First-principles data

Q: What does LDA give for Cs2RbAsF6 (Fm-3m)?
A: The theoretical minimum direct band gap is 4.419 eV.

Task: estimate the HSE result for ScTiInAl (I4/mmm) (fixed ZrScInAl cell).
Answer: magnetic moment per atom 0.49 Bohr magnetons per atom

Task: estimate the BEEF-vdW result for ordered Sn0.5Ge0.5 (P-3m1) (under biaxial strain of +1.6% in the (0001) plane, other dimensions fixed).
Answer: DOS near E_F (about ±0.2 eV) 0.236 states/eV per atom, average electron speed at the Fermi level 3.581 10⁵ m/s, E_strained − E_unstrained 4.391 meV atom⁻¹ and mean in-plane normal stress in the tension-positive convention 1.375 GPa

Task: estimate the GGA-PBEsol result for HfSiC2 (Pmn21) (remark: without LO-TO splitting).
Answer: ω_max(Γ) 866 cm-1

Task: estimate the LDA result for LuTaN2 (P63/mmc).
Answer: DOS near E_F (about ±0.2 eV) 0.019 states/eV per atom

Q: What does PBEsol+SOC give for ordered BaRhSi1.5Ge1.5 (C2)?
A: The DOS near E_F (about ±0.2 eV) is 0.413 states/eV per atom.

Q: What does GGA-PBEsol give for Pb4MgSe5 (R-3m) (remark: without LO-TO splitting)?
A: The ω_max(Γ) is 228 cm-1.

Q: What does GGA-PBEsol give for Si2CGe (P63mc) (-2.25% biaxial strain in the (0001) plane, other dimensions held)?
A: The basal-plane ρ_e-ph at 300 K is 37.86 μΩ·cm, the 300 K lattice-scattering resistivity along c is 52.76 μΩ·cm, the electron-phonon mass enhancement parameter λ is 0.658 and the mean free path of electrons at 300 K is 4.398 nm.

Q: What does r²SCAN give for WNiIrRh (I-4m2)?
A: The lowest zone-center optical phonon frequency (negative if imaginary) is 138.6 cm-1.

Q: What does r²SCAN give for PbTi2O5 (Pmmn) (pressurized to 6 GPa)?
A: The mean atomic volume is 11.6 Å³ per atom.

Q: What does MACE-MPA-0+D3(BJ) (machine-learned potential) give for Hg6MgS2Se5 (R3m)?
A: The isotropic shear modulus μ (Hill approximation) is 11.14 GPa, the E_Hill is 30.98 GPa, the C11 is 68.21 GPa, the C12 is 39.08 GPa, the C13 is 34.44 GPa and the C33 is 73.70 GPa.

Task: estimate the HISS+SOC result for Cd4BeTe5 (R3m) (+2% uniaxial strain along [0001], other dimensions held).
Answer: theoretical band gap E_g 1.60 eV

Q: What does r²SCAN give for IrInS (Pmn21) (remark: without LO-TO splitting)?
A: The ω_max(Γ) is 401 cm-1.

Q: What does DD-r2SCANH give for ordered CaCd0.5Zn1.5Te3 (P3m1)?
A: The theoretical band gap E_g is 2.44 eV.

Q: What does MACE-MPA-0 (machine-learned potential) give for LaAg2Al3 (P6/mmm) (remark: without LO-TO splitting)?
A: The ω_max(Γ) is 320 cm-1.

Task: estimate the r²SCAN result for IrPd (P4/mmm).
Answer: resistivity–mean free path product in the basal plane 5.005 10⁻¹⁶ Ω m² and ρλ product along [001] 4.862 10⁻¹⁶ Ω m²

Task: estimate the MACE-MPA-0 (machine-learned potential) result for KHg2GaTe4 (I-42m).
Answer: mean atomic volume 37.0 Å³ per atom

Task: estimate the LDA result for Al2NP (P-4m2) (under uniaxial strain of -2.4% in the [100] direction) (remark: doubtful: the average over energy may be far from the value at the Fermi level itself, and can even change the other way).
Answer: DOS near E_F (about ±0.2 eV) 0.130 states/eV per atom

Task: estimate the GGA-PBEsol result for B4N2PAs (R3m) (under uniaxial strain of +1.6% in the [11-20] direction) (remark: without LO-TO splitting).
Answer: ω_max(Γ) 1067 cm-1

Task: estimate the r²SCAN result for PbCdSn2Se4 (P2/m).
Answer: mean distance d_avg of the 6 nearest atoms from the Se site 2.993 angstrom

Q: What does SevenNet-l3i5 (machine-learned potential) give for Mn5NiSn2N2 (I4/mmm)?
A: The mean atomic volume is 11.9 Å³ per atom.

Task: estimate the HSE result for Ca3SnS4 (P4/mmm) (at 6 GPa).
Answer: theoretical band gap E_g 0.41 eV

Q: What does GFN1-xTB (tight binding) give for ordered PbS0.25Se0.5Te0.25 (P2/m) (biaxial ε_∥ = +0.8%, (001) plane)?
A: The lowest zone-center optical phonon frequency (negative if imaginary) is -83.15 cm-1.

Q: What does r2SCAN+rVV10 give for Sn2Si3 (Cm)?
A: The formation energy per atom is 0.13 eV atom⁻¹.